Relaxed structures from a DFT study of Ca at the coincidence interface of Mo(001) with TiN(001)

They can include metastable forms and reference structures, such as a clean host or a free molecule. Learned potentials proposed many of the starting structures, and made any amorphous part.

A periodic cell (CaMo73N36Ti36), relaxed in r2SCAN with the first 26 atoms held:
146
Lattice="6.3013 6.3013 0 -6.3013 6.3013 0 -0.3913 -0.3913 23.6406" pbc="T T T"
Ti 0.128 2.231 19.224
N -2.032 6.373 19.151
Ti 2.118 4.221 19.257
N -4.114 4.291 19.339
Ti 0.077 6.375 19.267
Ti -2.03 8.482 19.267
Ti 2.101 8.51 19.252
Ti 0.106 10.506 19.252
Ti -2.035 4.213 19.351
N 0.045 4.298 19.352
N 4.235 4.281 19.358
N 2.178 6.338 19.358
Ti -4.191 6.37 19.351
Ti 4.269 6.372 19.354
N 0.043 8.448 19.354
N -4.107 8.45 19.352
N 0.029 0.049 19.465
N -2.054 2.132 19.465
Mo -3.588 4.816 21.495
Mo -0.289 4.812 21.5
Mo 2.977 5.08 21.509
Mo -3.592 8.115 21.5
Mo -0.277 8.128 21.508
Mo -0.518 1.585 21.584
Mo 3.044 7.966 21.555
Mo -0.438 11.449 21.555
Mo 0.057 2.184 0.973
Mo -3.099 5.33 0.959
Mo 0.044 5.334 0.953
Mo 3.181 5.31 0.957
Mo -3.094 8.474 0.956
Mo 0.036 8.465 0.957
Mo 3.179 8.481 0.976
Mo 0.053 11.608 0.975
Mo -1.536 3.761 2.497
Mo 1.615 3.757 2.493
Mo -4.679 6.903 2.493
Mo -1.533 6.906 2.476
Mo 1.608 6.902 2.499
Mo 4.762 6.903 2.548
Mo -1.538 10.047 2.497
Mo 1.612 10.052 2.502
Mo 0.031 2.19 4.083
Mo -3.112 5.332 4.095
Mo 0.034 5.343 4.097
Mo 3.181 5.334 4.089
Mo -3.111 8.485 4.098
Mo 0.036 8.48 4.106
Mo 3.175 8.485 4.107
Mo 0.037 11.627 4.104
Mo -1.566 3.783 5.621
Mo 1.613 3.776 5.631
Mo -4.696 6.912 5.616
Mo -1.55 6.917 5.633
Mo 4.743 6.907 5.649
Mo -1.542 10.065 5.647
Mo 1.603 10.068 5.64
Mo 1.611 6.909 5.664
Mo 0.007 2.214 7.147
Mo -3.127 5.348 7.232
Mo 3.177 5.344 7.212
Mo 0.03 5.379 7.239
Mo -3.096 8.498 7.229
Mo 0.036 8.483 7.22
Mo 3.144 8.49 7.241
Mo 0.026 11.621 7.231
Mo -4.878 7.112 8.57
Mo -1.474 3.698 8.7
Mo 1.468 3.659 8.748
Mo -1.6 6.88 8.755
Mo 4.873 7.053 8.758
Mo 1.641 10.12 8.752
Mo -1.63 10.152 8.771
Mo 1.773 6.751 8.853
Mo 0.17 8.351 10.034
Mo -0.072 2.289 10.529
Mo -0.047 5.833 10.745
Ca -3.931 6.14 10.734
Mo 2.684 8.576 10.75
Mo -2.352 8.72 10.775
Mo -0.195 10.858 10.786
Mo 2.29 4.404 10.988
Mo 4.113 6.232 10.993
Mo -1.996 4.213 11.073
Ti 0.064 8.461 12.74
N 0.086 2.127 12.885
N 0.054 6.331 12.88
N -2.036 8.458 12.911
N 2.19 8.466 12.896
N 0.06 10.557 12.927
Ti -1.961 2.124 13.015
Ti -4.173 4.243 13.048
Ti 0.095 4.178 13.016
N 2.159 4.262 13.038
Ti -6.209 6.383 13.008
N -4.134 6.352 13.025
Ti -2.023 6.393 13.035
Ti 2.113 6.41 13.007
N 4.259 6.362 13.042
Ti -4.168 8.427 13.013
Ti -2.01 10.53 13.009
N -2.019 4.238 13.077
N 0.068 8.453 15.027
Ti 0.071 2.148 15.118
N -2.039 2.151 15.111
Ti -2.032 4.246 15.077
N -4.134 4.251 15.094
N 0.066 4.257 15.098
Ti 2.165 4.256 15.079
N -6.239 6.345 15.099
Ti -4.136 6.349 15.084
N -2.033 6.353 15.066
Ti 0.069 6.367 15.054
N 2.165 6.358 15.08
Ti 4.266 6.357 15.081
N -4.125 8.454 15.085
Ti -2.017 8.464 15.051
Ti 2.153 8.455 15.079
Ti 0.059 10.538 15.075
N -2.035 10.557 15.093
N 0.061 2.156 17.195
N -2.039 4.243 17.221
Ti -4.123 4.275 17.202
Ti 0.045 4.277 17.209
N 2.163 4.258 17.191
Ti 4.263 4.291 17.231
N -4.153 6.357 17.23
Ti -2.046 6.351 17.196
N 0.07 6.362 17.188
Ti 2.19 6.359 17.214
N 4.267 6.363 17.233
Ti -4.119 8.437 17.2
Ti 0.051 8.445 17.206
N -2.035 8.468 17.186
N 2.162 8.458 17.189
N 0.062 10.557 17.188
Ti 0.043 0.052 17.255
Ti -2.042 2.134 17.261
Mo -1.92 6.5 22.927
Mo -1.917 3.376 23.012
Mo 1.236 3.351 22.977
Mo -5.044 6.504 23.013
Mo 1.216 6.505 22.974
Mo -1.913 9.634 22.976
Mo 1.223 9.644 22.982
Mo 4.377 6.494 23.164

A slab (CaMo73N36Ti36), relaxed in r2SCAN with the first 26 atoms held:
146
Lattice="6.3013 6.3013 0 -6.3013 6.3013 0 0 0 35.49" pbc="T T F"
Ti 0.128 2.231 12.841
N -2.032 6.373 12.768
Ti 2.118 4.221 12.874
Ti 0.077 6.375 12.884
Ti -2.03 8.482 12.884
Ti 2.101 8.51 12.869
Ti 0.106 10.506 12.869
Ti -2.035 4.213 12.968
N -4.114 4.291 12.956
N 0.045 4.298 12.969
N 4.235 4.281 12.975
N 2.178 6.338 12.975
Ti -4.191 6.37 12.968
Ti 4.269 6.372 12.971
N 0.043 8.448 12.971
N -4.107 8.45 12.969
N 0.029 0.049 13.082
N -2.054 2.132 13.082
Mo -3.588 4.816 15.112
Mo -0.289 4.812 15.117
Mo 2.977 5.08 15.126
Mo -3.592 8.115 15.117
Mo -0.277 8.128 15.126
Mo -0.518 1.585 15.201
Mo 3.044 7.966 15.172
Mo -0.438 11.449 15.172
N 0.052 2.155 6.526
N -2.043 4.258 6.494
N 2.161 4.262 6.509
N -4.146 6.36 6.495
N 0.057 6.36 6.499
N 4.258 6.36 6.511
N -2.044 8.461 6.498
N 2.162 8.457 6.517
N 0.053 10.566 6.517
Ti 0.056 0.058 6.684
Ti -2.044 2.16 6.684
Ti 2.158 2.157 6.675
Ti -4.143 4.261 6.677
Ti 0.056 4.261 6.675
Ti 4.257 4.259 6.678
Ti -2.044 6.359 6.652
Ti 2.158 6.359 6.679
Ti 0.056 8.459 6.673
N -2.044 6.359 8.646
N 0.056 0.059 8.691
N -2.043 2.159 8.691
Ti 0.06 2.163 8.717
N -4.142 4.262 8.68
Ti -2.045 4.256 8.668
N 0.053 4.261 8.674
Ti 2.151 4.253 8.69
N 4.259 4.26 8.678
Ti -4.149 6.36 8.668
Ti 0.061 6.361 8.676
N 2.158 6.361 8.679
Ti 4.259 6.362 8.691
N -4.143 8.457 8.674
Ti -2.044 8.464 8.676
N 0.055 8.459 8.669
Ti 2.152 8.467 8.702
Ti 0.063 10.556 8.701
Ti 0.04 0.057 10.831
Ti -2.046 2.142 10.834
N 0.057 2.161 10.809
N -2.043 4.248 10.832
Ti -4.12 4.284 10.79
Ti 0.038 4.278 10.781
N 2.156 4.258 10.807
Ti 4.254 4.293 10.809
Ti -2.057 6.347 10.798
N -4.156 6.361 10.831
N 0.064 6.362 10.811
Ti 2.19 6.357 10.807
Ti -4.126 8.442 10.782
N -2.042 8.47 10.811
Ti 0.046 8.451 10.768
N 2.159 8.463 10.813
N 0.058 10.562 10.813
N 4.263 6.366 10.853
Mo 1.242 3.346 16.612
Mo -1.909 3.365 16.649
Mo -1.913 6.49 16.563
Mo 1.223 6.498 16.609
Mo -1.906 9.628 16.608
Mo 1.233 9.635 16.621
Mo -5.041 6.496 16.651
Mo 4.382 6.486 16.802
Mo -3.481 4.924 18.233
Mo -0.338 4.929 18.233
Mo 2.801 4.906 18.231
Mo -3.475 8.067 18.229
Mo -0.343 8.061 18.226
Mo -0.326 1.778 18.256
Mo 2.796 8.077 18.256
Mo -0.327 11.202 18.253
Mo 1.24 3.343 19.791
Mo -1.912 3.351 19.797
Mo -5.054 6.492 19.799
Mo -1.912 6.494 19.765
Mo 1.232 6.491 19.791
Mo 4.389 6.493 19.849
Mo -1.914 9.636 19.785
Mo 1.237 9.643 19.801
Mo -0.337 1.769 21.387
Mo -3.486 4.916 21.377
Mo -0.336 4.919 21.39
Mo 2.813 4.917 21.38
Mo -3.482 8.067 21.377
Mo -0.338 8.067 21.372
Mo 2.813 8.068 21.409
Mo -0.335 11.218 21.399
Mo -1.916 3.335 22.948
Mo 1.24 3.345 22.941
Mo -5.063 6.489 22.943
Mo -1.905 6.49 22.941
Mo -1.905 9.646 22.945
Mo 1.246 6.499 22.968
Mo 4.385 6.498 22.964
Mo 1.245 9.636 22.97
Mo -0.366 1.767 24.514
Mo -3.48 4.896 24.518
Mo -0.338 4.928 24.535
Mo 2.82 4.937 24.515
Mo -3.459 8.067 24.511
Mo -0.32 8.067 24.498
Mo -0.337 11.208 24.536
Mo 2.801 8.068 24.604
Mo -1.915 3.348 26.117
Mo 1.252 3.345 26.056
Mo -5.048 6.489 26.056
Mo -1.895 6.508 26.122
Mo 1.219 6.486 26.149
Mo 4.387 6.488 26.121
Mo -1.894 9.626 26.121
Mo 1.218 9.65 26.152
Mo -0.437 8.065 27.493
Mo -0.217 1.77 27.616
Mo -0.274 4.806 27.597
Mo 2.783 4.793 27.563
Mo -3.514 5.034 27.564
Mo -3.558 8.067 27.635
Mo -0.274 11.337 27.598
Ca 2.865 8.065 28.513
Mo 1.247 3.353 28.981
Mo -5.051 6.48 28.98

A slab (CaMo73N36Ti36), relaxed in r2SCAN with the first 26 atoms held:
146
Lattice="6.3013 6.3013 0 -6.3013 6.3013 0 0 0 35.49" pbc="T T F"
Ti 0.128 2.231 12.841
N -2.032 6.373 12.768
Ti 2.118 4.221 12.874
Ti 0.077 6.375 12.884
Ti -2.03 8.482 12.884
Ti 2.101 8.51 12.869
Ti 0.106 10.506 12.869
Ti -2.035 4.213 12.968
N -4.114 4.291 12.956
N 0.045 4.298 12.969
N 4.235 4.281 12.975
N 2.178 6.338 12.975
Ti -4.191 6.37 12.968
Ti 4.269 6.372 12.971
N 0.043 8.448 12.971
N -4.107 8.45 12.969
N 0.029 0.049 13.082
N -2.054 2.132 13.082
Mo -3.588 4.816 15.112
Mo -0.289 4.812 15.117
Mo 2.977 5.08 15.126
Mo -3.592 8.115 15.117
Mo -0.277 8.128 15.126
Mo -0.518 1.585 15.201
Mo 3.044 7.966 15.172
Mo -0.438 11.449 15.172
N 0.052 2.156 6.526
N -2.043 4.259 6.495
N 2.16 4.264 6.509
N -4.146 6.362 6.495
N 0.057 6.361 6.499
N 4.257 6.361 6.512
N -2.044 8.463 6.498
N 2.162 8.458 6.517
N 0.053 10.567 6.517
Ti 0.056 0.059 6.685
Ti -2.045 2.161 6.684
Ti 2.157 2.158 6.675
Ti -4.143 4.262 6.677
Ti 0.055 4.262 6.675
Ti 4.256 4.261 6.679
Ti -2.044 6.361 6.652
Ti 2.158 6.36 6.679
Ti 0.055 8.46 6.673
N -2.045 6.361 8.646
N 0.056 0.06 8.691
N -2.043 2.16 8.691
Ti 0.06 2.164 8.718
N 2.158 2.157 8.674
N -4.142 4.264 8.68
Ti -2.045 4.257 8.668
N 0.053 4.262 8.674
Ti 2.15 4.254 8.69
N 4.259 4.261 8.679
Ti -4.149 6.361 8.668
Ti 0.061 6.362 8.677
N 2.157 6.362 8.679
Ti 4.259 6.363 8.692
Ti -2.043 8.465 8.676
N 0.055 8.46 8.669
Ti 2.152 8.468 8.702
Ti 0.063 10.557 8.701
Ti 0.039 0.058 10.831
Ti -2.046 2.143 10.833
N 0.057 2.161 10.809
N -2.043 4.249 10.832
Ti -4.12 4.285 10.791
Ti 0.038 4.279 10.782
N 2.155 4.259 10.808
Ti 4.254 4.294 10.808
Ti -2.058 6.348 10.798
N -4.156 6.362 10.831
N 0.064 6.363 10.81
Ti 2.19 6.358 10.807
Ti -4.126 8.443 10.782
N -2.042 8.47 10.81
Ti 0.046 8.452 10.77
N 2.158 8.463 10.813
N 0.058 10.563 10.813
N 4.263 6.367 10.853
Mo 1.242 3.346 16.613
Mo -1.914 6.491 16.564
Mo 1.224 6.498 16.613
Mo -1.906 9.629 16.614
Mo 1.232 9.637 16.625
Mo -1.909 3.366 16.655
Mo -5.04 6.497 16.654
Mo 4.383 6.487 16.807
Mo -3.48 4.924 18.233
Mo -0.338 4.93 18.231
Mo 2.803 4.906 18.235
Mo -3.476 8.068 18.23
Mo -0.344 8.061 18.229
Mo 2.796 8.078 18.249
Mo -0.326 11.201 18.248
Mo -0.324 1.779 18.257
Mo 1.24 3.344 19.794
Mo -1.912 3.351 19.809
Mo -5.054 6.492 19.811
Mo -1.91 6.494 19.769
Mo 1.232 6.491 19.795
Mo -1.916 9.635 19.795
Mo 1.238 9.642 19.808
Mo 4.39 6.492 19.854
Mo -0.335 1.768 21.392
Mo -3.487 4.917 21.375
Mo -0.337 4.92 21.381
Mo 2.813 4.917 21.384
Mo -3.486 8.068 21.382
Mo -0.34 8.066 21.378
Mo 2.815 8.069 21.387
Mo -0.334 11.216 21.382
Mo 1.239 3.341 22.939
Mo -1.912 6.492 22.946
Mo -1.913 3.341 22.966
Mo -5.064 6.487 22.975
Mo 1.24 6.498 22.968
Mo 4.389 6.492 22.973
Mo -1.911 9.644 22.961
Mo 1.239 9.641 22.979
Mo -0.337 1.756 24.533
Mo -3.493 4.906 24.508
Mo -0.345 4.933 24.524
Mo 2.822 4.929 24.522
Mo -3.484 8.055 24.532
Mo -0.333 8.071 24.532
Mo 2.809 8.074 24.53
Mo -0.329 11.207 24.508
Mo -1.916 3.335 26.129
Mo 1.239 3.351 26.059
Mo -1.916 6.482 26.12
Mo 4.392 6.483 26.134
Mo -1.906 9.636 26.126
Mo -5.062 6.462 26.182
Mo 1.24 6.524 26.158
Mo 1.241 9.649 26.182
Mo -3.455 4.904 27.513
Mo -0.361 11.192 27.512
Mo -0.308 1.885 27.622
Mo -0.269 4.912 27.581
Mo 2.746 4.895 27.581
Mo -0.545 7.985 27.561
Mo 2.998 7.999 27.552
Mo -3.5 8.18 27.622
Mo 1.241 3.371 28.968
Ca -5.059 6.441 29.734

A slab (CaMo73N36Ti36), relaxed in r2SCAN with the first 26 atoms held:
146
Lattice="6.3013 6.3013 0 -6.3013 6.3013 0 0 0 35.49" pbc="T T F"
Ti 0.128 2.231 12.841
N -2.032 6.373 12.768
Ti 2.118 4.221 12.874
Ti 0.077 6.375 12.884
Ti -2.03 8.482 12.884
Ti 2.101 8.51 12.869
Ti 0.106 10.506 12.869
Ti -2.035 4.213 12.968
N -4.114 4.291 12.956
N 0.045 4.298 12.969
N 4.235 4.281 12.975
N 2.178 6.338 12.975
Ti -4.191 6.37 12.968
Ti 4.269 6.372 12.971
N 0.043 8.448 12.971
N -4.107 8.45 12.969
N 0.029 0.049 13.082
N -2.054 2.132 13.082
Mo -3.588 4.816 15.112
Mo -0.289 4.812 15.117
Mo 2.977 5.08 15.126
Mo -3.592 8.115 15.117
Mo -0.277 8.128 15.126
Mo -0.518 1.585 15.201
Mo 3.044 7.966 15.172
Mo -0.438 11.449 15.172
N 0.052 2.156 6.526
N -2.043 4.259 6.495
N 2.16 4.264 6.509
N -4.146 6.362 6.495
N 0.057 6.362 6.499
N 4.257 6.362 6.512
N -2.044 8.463 6.498
N 2.162 8.458 6.517
N 0.053 10.567 6.518
Ti 0.056 0.059 6.684
Ti -2.045 2.161 6.684
Ti 2.158 2.158 6.675
Ti -4.143 4.263 6.677
Ti 0.055 4.263 6.675
Ti 4.256 4.261 6.679
Ti -2.044 6.361 6.652
Ti 2.158 6.36 6.679
Ti 0.056 8.46 6.673
N -2.045 6.361 8.646
N 0.056 0.061 8.691
N -2.043 2.16 8.691
Ti 0.06 2.165 8.718
N 2.158 2.157 8.674
N -4.142 4.264 8.68
Ti -2.045 4.257 8.668
N 0.053 4.262 8.674
Ti 2.15 4.254 8.69
N 4.259 4.261 8.679
Ti -4.149 6.361 8.668
Ti 0.061 6.362 8.676
N 2.158 6.363 8.679
Ti 4.259 6.363 8.692
Ti -2.043 8.465 8.676
N 0.055 8.46 8.669
Ti 2.152 8.468 8.702
Ti 0.062 10.557 8.702
Ti 0.039 0.058 10.831
Ti -2.046 2.144 10.833
N 0.057 2.162 10.809
N -2.043 4.249 10.831
Ti -4.121 4.285 10.79
Ti 0.038 4.279 10.782
N 2.155 4.259 10.807
Ti 4.254 4.294 10.809
Ti -2.057 6.348 10.799
N -4.156 6.362 10.831
N 0.064 6.363 10.81
Ti 2.19 6.358 10.808
Ti -4.126 8.443 10.781
N -2.042 8.47 10.811
Ti 0.046 8.452 10.769
N 2.158 8.463 10.813
N 0.058 10.563 10.813
N 4.263 6.367 10.853
Mo 1.24 3.347 16.611
Mo -5.041 6.497 16.649
Mo -1.915 6.49 16.563
Mo 1.224 6.499 16.611
Mo -1.908 9.628 16.607
Mo 1.23 9.639 16.622
Mo -1.911 3.365 16.652
Mo 4.382 6.486 16.804
Mo -3.482 4.922 18.234
Mo -0.34 4.928 18.228
Mo 2.8 4.904 18.229
Mo -3.477 8.065 18.234
Mo -0.345 8.06 18.225
Mo -0.327 1.777 18.258
Mo 2.794 8.078 18.25
Mo -0.328 11.201 18.256
Mo 1.238 3.341 19.791
Mo -1.914 3.352 19.806
Mo -5.057 6.489 19.799
Mo -1.916 6.493 19.766
Mo 1.228 6.489 19.792
Mo -1.916 9.636 19.783
Mo 1.237 9.641 19.802
Mo 4.388 6.492 19.85
Mo -0.338 1.765 21.389
Mo -3.492 4.917 21.384
Mo -0.344 4.917 21.375
Mo 2.81 4.913 21.373
Mo -3.49 8.063 21.394
Mo -0.344 8.067 21.367
Mo 2.812 8.067 21.392
Mo -0.336 11.215 21.41
Mo 1.233 3.343 22.939
Mo -1.92 6.486 22.943
Mo -1.913 9.641 22.937
Mo -1.922 3.333 22.963
Mo -5.067 6.491 22.957
Mo 1.238 6.499 22.955
Mo 4.394 6.483 22.965
Mo 1.227 9.651 22.973
Mo -0.357 1.751 24.528
Mo -3.502 4.894 24.545
Mo -0.356 4.925 24.506
Mo 2.821 4.925 24.497
Mo -3.482 8.057 24.537
Mo -0.334 8.079 24.488
Mo 2.801 8.069 24.532
Mo -0.339 11.201 24.599
Mo 1.23 3.346 26.05
Mo -5.076 6.464 26.139
Mo -1.915 6.497 26.111
Mo 1.216 6.507 26.109
Mo 4.368 6.519 26.12
Mo -1.891 9.645 26.085
Mo -1.932 3.333 26.152
Mo 1.247 9.612 26.175
Mo 2.648 4.91 27.525
Mo -0.385 7.988 27.465
Mo 2.964 8.003 27.527
Mo -0.337 4.836 27.581
Mo -3.547 5.101 27.621
Mo -0.202 1.808 27.651
Mo -3.458 8.169 27.668
Ca -0.543 11.124 28.545
Mo 1.177 3.471 28.983
Mo -4.661 6.834 29.093

A slab (CaMo73N36Ti36), relaxed in r2SCAN with the first 26 atoms held:
146
Lattice="6.3013 6.3013 0 -6.3013 6.3013 0 0 0 35.49" pbc="T T F"
Ti 0.128 2.231 12.841
N -2.032 6.373 12.768
Ti 2.118 4.221 12.874
Ti 0.077 6.375 12.884
Ti -2.03 8.482 12.884
Ti 2.101 8.51 12.869
Ti 0.106 10.506 12.869
Ti -2.035 4.213 12.968
N -4.114 4.291 12.956
N 0.045 4.298 12.969
N 4.235 4.281 12.975
N 2.178 6.338 12.975
Ti -4.191 6.37 12.968
Ti 4.269 6.372 12.971
N 0.043 8.448 12.971
N -4.107 8.45 12.969
N 0.029 0.049 13.082
N -2.054 2.132 13.082
Mo -3.588 4.816 15.112
Mo -0.289 4.812 15.117
Mo 2.977 5.08 15.126
Mo -3.592 8.115 15.117
Mo -0.277 8.128 15.126
Mo -0.518 1.585 15.201
Mo 3.044 7.966 15.172
Mo -0.438 11.449 15.172
N 0.052 2.156 6.527
N -2.043 4.259 6.495
N 2.16 4.264 6.509
N -4.146 6.362 6.495
N 0.057 6.362 6.499
N 4.257 6.362 6.512
N -2.044 8.463 6.498
N 2.162 8.458 6.517
N 0.053 10.567 6.517
Ti 0.056 0.06 6.684
Ti -2.044 2.161 6.684
Ti 2.158 2.158 6.675
Ti -4.143 4.262 6.677
Ti 0.055 4.263 6.675
Ti 4.256 4.261 6.679
Ti -2.044 6.361 6.652
Ti 2.158 6.36 6.679
Ti 0.055 8.46 6.673
N -2.045 6.361 8.646
N 0.056 0.06 8.691
N -2.043 2.16 8.691
Ti 0.06 2.164 8.718
N 2.158 2.157 8.674
N -4.142 4.264 8.68
Ti -2.045 4.257 8.668
N 0.053 4.262 8.674
Ti 2.15 4.254 8.691
N 4.258 4.261 8.678
Ti -4.149 6.361 8.668
Ti 0.061 6.362 8.676
N 2.157 6.363 8.679
Ti 4.259 6.363 8.691
Ti -2.043 8.465 8.676
N 0.055 8.46 8.669
Ti 2.151 8.468 8.702
Ti 0.062 10.557 8.701
Ti 0.039 0.058 10.832
Ti -2.046 2.144 10.833
N 0.057 2.162 10.809
N -2.043 4.249 10.832
Ti -4.121 4.285 10.791
Ti 0.038 4.279 10.782
N 2.155 4.259 10.808
Ti 4.254 4.294 10.809
Ti -2.057 6.348 10.799
N -4.156 6.362 10.831
N 0.064 6.363 10.81
Ti 2.19 6.358 10.807
Ti -4.126 8.443 10.781
N -2.042 8.47 10.81
Ti 0.047 8.452 10.769
N 2.158 8.463 10.813
N 0.058 10.563 10.813
N 4.263 6.367 10.853
Mo 1.24 3.346 16.61
Mo -1.91 3.366 16.648
Mo -5.041 6.496 16.649
Mo -1.915 6.491 16.563
Mo 1.223 6.498 16.61
Mo -1.909 9.628 16.609
Mo 1.23 9.638 16.621
Mo 4.382 6.487 16.802
Mo -3.486 4.925 18.237
Mo -0.344 4.931 18.228
Mo 2.796 4.906 18.236
Mo -3.48 8.068 18.231
Mo -0.349 8.062 18.227
Mo 2.791 8.078 18.244
Mo -0.333 11.202 18.249
Mo -0.33 1.779 18.264
Mo 1.232 3.344 19.787
Mo -1.919 3.352 19.8
Mo -5.062 6.493 19.797
Mo -1.919 6.495 19.769
Mo 1.224 6.49 19.791
Mo 4.382 6.491 19.848
Mo -1.922 9.636 19.789
Mo 1.23 9.645 19.8
Mo -0.346 1.769 21.413
Mo -3.497 4.919 21.389
Mo -0.346 4.916 21.377
Mo 2.801 4.915 21.392
Mo -3.501 8.068 21.382
Mo -0.353 8.067 21.371
Mo 2.802 8.07 21.374
Mo -0.345 11.221 21.386
Mo -1.923 3.34 22.949
Mo 1.222 3.342 22.944
Mo -5.08 6.494 22.947
Mo -1.924 6.494 22.947
Mo 1.229 6.49 22.961
Mo 4.379 6.494 22.963
Mo -1.925 9.643 22.952
Mo 1.228 9.646 22.963
Mo -3.499 4.912 24.541
Mo -0.357 4.915 24.524
Mo 2.801 4.922 24.54
Mo -3.496 8.067 24.536
Mo -0.341 8.067 24.49
Mo 2.815 8.069 24.483
Mo -0.357 11.223 24.525
Mo -0.371 1.768 24.584
Mo -1.929 3.348 26.116
Mo 1.198 3.334 26.115
Mo -5.105 6.503 26.117
Mo -1.901 6.512 26.105
Mo 1.221 6.501 26.12
Mo 4.37 6.489 26.118
Mo -1.898 9.623 26.103
Mo 1.222 9.636 26.122
Mo 2.702 8.071 27.442
Mo -0.556 8.064 27.515
Mo -3.422 4.932 27.629
Mo -0.146 4.884 27.594
Mo 2.877 4.897 27.629
Mo -0.145 11.259 27.598
Mo -3.597 8.067 27.687
Ca -0.682 1.769 28.556
Mo 1.622 3.634 29.049
Mo -4.677 6.2 29.049

A slab (CaMo74N36Ti36), relaxed in r2SCAN with the first 26 atoms held:
147
Lattice="6.3013 6.3013 0 -6.3013 6.3013 0 0 0 35.49" pbc="T T F"
Ti 0.128 2.231 12.841
N -2.032 6.373 12.768
Ti 2.118 4.221 12.874
Ti 0.077 6.375 12.884
Ti -2.03 8.482 12.884
Ti 2.101 8.51 12.869
Ti 0.106 10.506 12.869
Ti -2.035 4.213 12.968
N -4.114 4.291 12.956
N 0.045 4.298 12.969
N 4.235 4.281 12.975
N 2.178 6.338 12.975
Ti -4.191 6.37 12.968
Ti 4.269 6.372 12.971
N 0.043 8.448 12.971
N -4.107 8.45 12.969
N 0.029 0.049 13.082
N -2.054 2.132 13.082
Mo -3.588 4.816 15.112
Mo -0.289 4.812 15.117
Mo 2.977 5.08 15.126
Mo -3.592 8.115 15.117
Mo -0.277 8.128 15.126
Mo -0.518 1.585 15.201
Mo 3.044 7.966 15.172
Mo -0.438 11.449 15.172
Ca -2.05 4.233 4.112
N -2.044 4.262 6.428
N 0.063 2.145 6.54
N 2.163 4.264 6.518
N -4.156 6.372 6.504
N 0.068 6.373 6.509
N 4.258 6.359 6.518
N 2.151 8.448 6.531
N -2.043 8.466 6.506
N 0.05 10.567 6.527
Ti 0.096 4.262 6.646
Ti -2.043 6.403 6.631
Ti 0.063 0.066 6.687
Ti -2.042 2.118 6.651
Ti 2.152 2.152 6.678
Ti -4.185 4.264 6.652
Ti 4.256 4.262 6.684
Ti 2.151 6.367 6.682
Ti 0.062 8.455 6.677
Ti -2.045 4.257 8.597
N -2.044 6.363 8.639
N 0.057 0.061 8.695
N -2.043 2.16 8.679
Ti 0.051 2.172 8.719
N 2.157 2.157 8.679
N -4.142 4.264 8.671
N 0.053 4.262 8.664
Ti 2.151 4.252 8.695
N 4.259 4.262 8.682
Ti -4.141 6.355 8.672
Ti 0.053 6.355 8.679
N 2.157 6.363 8.683
Ti 4.26 6.362 8.696
Ti -2.044 8.468 8.681
N 0.057 8.46 8.674
Ti 2.163 8.477 8.705
Ti 0.061 10.557 8.706
Ti 0.04 0.059 10.832
Ti -2.045 2.15 10.839
N 0.057 2.162 10.811
N -2.043 4.247 10.822
Ti -4.114 4.283 10.794
Ti 0.031 4.278 10.786
N 2.153 4.26 10.808
Ti 4.254 4.295 10.805
Ti -2.056 6.342 10.799
N -4.157 6.361 10.833
N 0.065 6.363 10.812
Ti 2.189 6.36 10.808
Ti -4.126 8.442 10.783
N -2.042 8.468 10.811
Ti 0.046 8.451 10.772
N 2.158 8.463 10.815
N 0.06 10.565 10.813
N 4.263 6.371 10.852
Mo 1.241 3.347 16.615
Mo -1.913 6.491 16.565
Mo 1.224 6.498 16.614
Mo -1.907 9.628 16.611
Mo 1.232 9.637 16.627
Mo -1.909 3.366 16.652
Mo -5.04 6.496 16.652
Mo 4.383 6.487 16.807
Mo -3.481 4.924 18.234
Mo -0.338 4.93 18.23
Mo 2.801 4.906 18.233
Mo -3.475 8.067 18.232
Mo -0.344 8.061 18.228
Mo 2.794 8.078 18.247
Mo -0.326 1.779 18.258
Mo -0.328 11.201 18.25
Mo 1.239 3.344 19.794
Mo -1.912 3.352 19.804
Mo -5.055 6.492 19.8
Mo -1.913 6.495 19.769
Mo 1.231 6.491 19.797
Mo -1.916 9.637 19.788
Mo 1.237 9.643 19.807
Mo 4.389 6.492 19.854
Mo -0.337 1.769 21.393
Mo -3.487 4.918 21.382
Mo -0.337 4.92 21.38
Mo 2.811 4.916 21.384
Mo -3.486 8.068 21.384
Mo -0.342 8.067 21.375
Mo 2.813 8.069 21.384
Mo -0.336 11.217 21.39
Mo 1.238 3.344 22.943
Mo -5.065 6.492 22.945
Mo -1.915 3.341 22.96
Mo -1.912 6.492 22.95
Mo 1.239 6.496 22.977
Mo 4.388 6.492 22.976
Mo -1.913 9.644 22.954
Mo 1.237 9.641 22.98
Mo -0.359 1.768 24.528
Mo -3.485 4.903 24.528
Mo -0.342 4.935 24.526
Mo 2.813 4.931 24.525
Mo -3.465 8.067 24.528
Mo -0.329 8.067 24.51
Mo 2.801 8.069 24.511
Mo -0.341 11.203 24.527
Mo -1.935 3.334 26.142
Mo 1.238 3.353 26.065
Mo -5.064 6.481 26.065
Mo -1.894 6.502 26.14
Mo 4.365 6.502 26.143
Mo -1.891 9.633 26.137
Mo 1.236 6.51 26.177
Mo 1.237 9.626 26.179
Mo -0.467 8.069 27.526
Mo 2.929 8.068 27.524
Mo -0.249 1.771 27.649
Mo -0.272 4.827 27.593
Mo 2.741 4.815 27.595
Mo -3.555 5.012 27.595
Mo -3.574 8.066 27.648
Mo -0.269 11.316 27.595
Mo 1.234 3.357 28.992
Mo -5.064 6.481 28.99
